{"formula": "C₁₀H₁₄", "sg": "P2₁/c, no. 14", "xc": "r2SCAN+rVV10", "elastic shear modulus [GPa]": 3.7, "tensile modulus [GPa]": 9.7, "negative ratio of transverse to axial strain": 0.31, "ρ_calc [g cm⁻³]": 1.11, "K [GPa]": 8.5, "universal elastic anisotropy (AU)": 0.85}
{"formula": "CaZn3Si2", "sg": "C2/m", "xc": "DFT-r2SCAN", "ε2^inter(3 eV)": 25, "ε2^inter(5 eV)": 7.2}
{"formula": "BaSrTaN₃", "sg": "C2/c, no. 15", "xc": "DFT-r2SCAN", "ΔHf [eV per atom]": -1.28}
{"formula": "LaAg9Zn3", "sg": "C2/m", "xc": "DFT-r2SCAN", "remark": "metallic, and in good metals electrons carry most of the heat", "B/G ratio": 3.58, "longitudinal wave speed cL [km s⁻¹]": 3.73, "transverse elastic wave velocity vt [km s⁻¹]": 1.68, "vm [km s⁻¹]": 1.90, "Debye temperature [K]": 215, "minimum phonon thermal conductivity [W/m·K]": 0.57}
{"formula": "Y₆N₅", "sg": "C2/m, no. 12", "xc": "DFT-r2SCAN", "elastic tensor component C11 [GPa]": 274, "elastic tensor component C12 [GPa]": 69.1, "elastic tensor component C13 [GPa]": 67.2, "elastic tensor component C22 [GPa]": 279, "elastic tensor component C23 [GPa]": 67.4, "elastic tensor component C33 [GPa]": 286}
{"formula": "CsH4F5", "sg": "I41/a", "xc": "DFT-r2SCAN", "nearest-neighbour bond length d(H–F) [Å]": 0.97, "nearest-neighbour bond length d(Cs–F) [Å]": 3.06}
{"formula": "Fe₂Pd₈In", "sg": "C2/m, no. 12", "xc": "DFT-r2SCAN", "iron electric field gradient (Vzz) [×10²¹ V/m²]": -1.49, "Fe-site field-gradient asymmetry parameter": 0.47, "indium electric field gradient (Vzz) [×10²¹ V/m²]": -5.09, "In-site field-gradient asymmetry parameter": 0.26, "In quadrupolar coupling constant CQ (absolute value) [MHz]": 95.0, "maximum indium nuclear quadrupole resonance (NQR) frequency [MHz]": 15.7}
{"formula": "Hf₂ZrIrCu₂Al₃", "sg": "Amm2, no. 38", "xc": "DFT-r2SCAN", "hafnium 5d occupation number per atom": 3.0, "DOS-weighted average of E − EF over occupied Hf 5d states [eV]": -2.12, "zirconium 4d occupation number per atom": 3.1, "DOS-weighted average of E − EF over occupied Zr 4d states [eV]": -1.94, "iridium 5d occupation number per atom": 8.1, "DOS-weighted average of E − EF over occupied Ir 5d states [eV]": -3.30}
{"formula": "YIn(AsO₄)₂", "sg": "I4̄m2, no. 119", "xc": "DFT-r2SCAN", "me* (DOS) [mₑ]": 0.37, "effective conduction band density of states (300 K) [cm^-3]": 5.6e+18, "E_CB2 − E_CB1 [eV]": 2.83, "mh* [mₑ]": 3.3, "effective hole mass for density of states calculations [mₑ]": 5.6, "300 K effective density of valence-band states NV [cm^-3]": 3.4e+20}
{"formula": "Li₂CuSiO₄", "sg": "I4̄2m, no. 121", "xc": "DFT-r2SCAN", "me* (DOS) [mₑ]": 12, "effective conduction band density of states (300 K) [cm^-3]": 1e+21, "gap to the next-higher conduction band in the same spin channel [eV]": 3.30, "mh* [mₑ]": 14, "effective hole mass for density of states calculations [mₑ]": 24, "300 K effective density of valence-band states NV [cm^-3]": 3e+21}
{"formula": "LiGdBr₄", "sg": "I4₁/a, no. 88", "xc": "r2SCAN+rVV10", "nearest-neighbour bond length d(Li–Br) [Å]": 2.51, "nearest-neighbour bond length d(Gd–Br) [Å]": 2.91}
{"formula": "Ca2AgZn2P3", "sg": "P63/mmc", "xc": "DFT-r2SCAN", "threshold photon energy ħω_ib for interband absorption [eV]": 1.44, "solar-weighted absorptance of an optically thick sample [%]": 66, "visible light transmission (VLT) through a 10 nm film [%]": 46, "spectral width of the hyperbolic regime [eV]": 0.00, "mean imaginary dielectric constant ε₂ due to interband transitions at wavelengths of 800 to 2500 nm": 0.31}